Within DD-PBE0 on HSE06 geometries, fluorine at an interstitial site (Fᵢ) in IGZO [P2/m] (Ga and Zn ordered in rows, charge +2, spin 3/2, about Cs symmetry, nucleus: Ga with 5 O at 1.89 to 2.10 Å, 1.9 Å from the atom with the most spin) (remark: the isotropic part lacks core polarization) is found to have an isotropic hyperfine parameter a(⁶⁹Ga) of -35.1 MHz and a ⁶⁹Ga anisotropic hyperfine parameter b (A∥ = a + 2b) of -0.94 MHz.